Simulation summary

According to HSE06 ΔSCF on HSE06+D3(BJ) geometries, an O atom (bonded to 1 O at 1.46 Å and 2 Hf at 2.17 to 2.18 Å; 0.0 Å from the defect's centre; 1.8 Å into the amorphous HfO2 from the interface) at an O dangling bond (backed by two Hf) (charge +1; 1.8 Å into the amorphous HfO2 from the interface) in a stack of amorphous HfO2 on monolayer MoS2 (remark: atoms' shifts narrowly missed their lab check; one small model of the interface) has a core-level O 1s binding-energy shift (relative to the same atom without the defect) of 1.28 eV. According to r2SCAN ΔSCF, an O atom (of a hydroxyl; neighbours Ga at 2.08 Å (which has 5 O), Zn at 2.11 Å (4 O), In at 2.19 Å (5 O); H at 0.973 Å; 0.97 Å from the defect) at an O vacancy holding two H (charge +2; as one H on metal and a hydroxyl; the missing O was bonded to 2 In and 1 Ga; nearest metals Ga at 1.8 Å, In at 2.1 Å, In at 3.0 Å, Ga at 3.7 Å and Ga at 3.7 Å) in InGaZnO$_{4}$ (amorphous) (remark: a learned potential made the glass; without the cell's charged background, about 0.2 eV higher per unit of positive charge) has a core-level O 1s binding-energy shift (relative to its element's mean in the defect-free film) of 1.61 eV. According to LAK ΔSCF on r2SCAN geometries, an O atom (neighbours Ga at 1.85 Å (which has 4 O), Ga at 1.88 Å (4 O), In at 2.12 Å (5 O); 2.57 Å from the defect) at an O vacancy (charge 0; the missing O was bonded to 1 In, 1 Ga and 1 Zn; nearest metals Zn at 1.5 Å, Ga at 1.6 Å, In at 2.5 Å, Ga at 3.1 Å and Ga at 3.1 Å) in amorphous phase of In-Ga-Zn-O with 1:3:2 cation stoichiometry (remark: not checked against measurements; a learned potential made the glass) has a core-level O 1s binding-energy shift (relative to its element's mean in the defect-free film) of 0.62 eV. According to LAK ΔSCF on r2SCAN geometries, an O atom (bonded to 1 Ti at 1.97 Å and 3 Hf at 2.10 to 2.82 Å; 3.1 Å from the defect's centre; 2.1 Å into the monoclinic HfO2(010) from the electrode's outer plane) at an N vacancy (in the electrode's outer plane) in a stack of metal-insulator-metal stack of monoclinic (010) HfO$_{2}$ with (001) TiN electrodes and an additional oxygen dose of 3.7 × 10¹⁴ atoms/cm² (remark: atoms' shifts narrowly missed their lab check; one small model of the interface) has a core-level O 1s binding-energy shift (relative to the same atom without the defect) of 0.17 eV.